DFT results

| formula | case | theory | remark | C_Q(¹⁷O) [MHz] |
|---|---|---|---|---|
| amorphous phase of In-Ga-Zn-O with 1:3:6 cation stoichiometry | O atom (bonded to 4 Zn; 2.88 Å from the defect) at an O vacancy holding two H (charge 0; as two H on metals; the missing O was bonded to 1 In, 1 Ga and 2 Zn; nearest metals Ga at 1.8 Å, Zn at 1.8 Å, Zn at 2.5 Å, In at 2.9 Å and Zn at 3.5 Å) | HSE06 on r2SCAN geometries | such values missed their lab check; a learned potential made the glass; includes a lasting rearrangement of the glass | 1.56 |
| amorphous InGaZnO₄ cooled from the melt at 270 K/ps | O atom (bonded to 2 Ga and 2 Zn; 3.22 Å from the defect) at an O vacancy holding two H (charge +2; as one H on metal and a hydroxyl; the missing O was bonded to 3 Zn; nearest metals Zn at 1.8 Å, Zn at 2.2 Å, Zn at 2.5 Å, Zn at 3.2 Å and In at 3.7 Å) | HSE06 on r2SCAN geometries | such values missed their lab check; a learned potential made the glass | 3.85 |